First-principles data

According to B3LYP, neutral In on the Ga site (In_{Ga}) in InGaAl2N4 (space group Amm2, orthorhombic) (32 atoms per supercell) has a calculated widest gap near the Fermi level of 3.302 eV and a calculated gap between filled and empty levels of 3.302 eV. At the r²SCAN level, Rh2Co3Ru (space group P-1, triclinic) (remark: doubtful) shows a shear modulus (Hill average) of 68.71 GPa, a Young's modulus (Hill average) of 187.4 GPa, a Poisson's ratio (Hill average) of 0.364, a longitudinal speed of sound in a polycrystal of 5.472 km/s, a transverse speed of sound in a polycrystal of 2.532 km/s and an elastic Debye temperature of 366.0 K. According to HSE, neutral Sc on the Y site (Sc_{Y}) in YSc2O4 (space group Cmcm, orthorhombic) (pure-element reservoirs, 42-atom supercell) (remark: doubtful: it includes the strain energy of another functional's geometry) has a formation energy of 0.25 eV. At the GGA-PBEsol level, Ge substituting for Ga (site 4 of 4) in Ga7Al3 (space group P-1) (1 in 28) (remark: doubtful: the cells may differ in a second way, such as a distortion that only some of them made, so their differences needn't come from the stated change) shows a density of states within about 0.4 eV of the Fermi level of 0.368 states/eV per atom. At the HSE level, BaSr2RhO5(010) surface (space group Immm, orthorhombic) (11.9 Å thick) shows a net magnetic moment of 0.11 μB/atom. At the HSE level, a Cd dopant on an Ag site (Cd_{Ag}) in AgCu2PS4 (space group Pmn21, orthorhombic) (1-in-4 replacement) (remark: doubtful: it includes the strain energy of another functional's geometry) shows a substitution energy of 0.93 eV. At the PET-MAD-S 1.6+D3(BJ) (machine-learned potential) level, W4S6TeSe (space group Pm, monoclinic) shows a volume of 19.1 Å³/atom. According to DD-r2SCANH, YAgTe2O8 (space group I-4) has a calculated widest gap near the Fermi level of 2.844 eV and a calculated gap between filled and empty levels of 2.844 eV.